First-principles data

With r2SCAN+rVV10, we obtain for Hf$_{2}$S$_{3}$Se$_{3}$Ti (R3) an effective mass of electrons of 0.65 m_e.
Calculations on Al$_{4}$Ca$_{2}$Ga$_{3}$Zn (P$\bar{4}$m2) with HSE yield a ΔE$_{f}$ of -0.33 eV/atom.
Calculations on YAlO3 (Pnma) (+1.2% uniaxial strain along [100]) with rMS-RPBEl yield an energy relative to the unstrained structure of 0.983 meV per atom and a stress along the uniaxial loading direction (positive for tension) of 2.707 GPa.
With PET-OMAD-S (machine-learned potential), we obtain for HfZr3In2 (P-3m1) a volume per atom of 21.5 Å³ per atom.